According to r²SCAN, a thin (110)-oriented layer of MoMnAs (about 8 Å thick, orientation given in the ordered crystal's axes, with iron in place of the outermost manganese) has a density of electronic states g(E) within roughly 0.2 eV on either side of the Fermi level of 0.470 states/eV per atom. At the HSE12 level, the V₂W(101̄0) surface [P6₃/mmc] (thickness t = 8.5 Å) shows a density of electronic states g(E) within roughly 0.2 eV on either side of the Fermi level of 0.474 states/eV per atom. According to r²SCAN, the TaNb₄(001) surface [I4/m] (thickness t = 9.8 Å) has a density of electronic states g(E) within roughly 0.2 eV on either side of the Fermi level of 0.877 states/eV per atom. According to optPBE-vdW, a 2D sheet of TaSn₃S₈ [C2/m] (1L) has a density of electronic states g(E) within roughly 0.2 eV on either side of the Fermi level of 0.163 states/eV per atom. At the HSE level, ZrNbNiSi₂ [C2/m] shows a density of electronic states g(E) within roughly 0.2 eV on either side of the Fermi level of 0.339 states/eV per atom. At the GGA-PBEsol level, the Co₄CuSe₈(001) surface [F4̄3m] (thickness t = 14.6 Å) shows a density of electronic states g(E) within roughly 0.2 eV on either side of the Fermi level of 0.554 states/eV per atom. According to HSE, the Ti₃PN(110) surface [Cmcm] (thickness t = 9.1 Å) has a density of electronic states g(E) within roughly 0.2 eV on either side of the Fermi level of 0.446 states/eV per atom. According to HISS, V₅Cr₄Zn [P4/mmm] has a density of electronic states g(E) within roughly 0.2 eV on either side of the Fermi level of 0.546 states/eV per atom.